First-principles data

crystal, space group, theory, remark, mixing energy relative to NbNi4Al and TaNi4Al in the F-43m structure [meV/atom]
cubic ordered Ta0.75Nb0.25Ni4Al, No. 215, BEEF-vdW, doubtful: it includes the strain energy of another functional's geometry, -0.343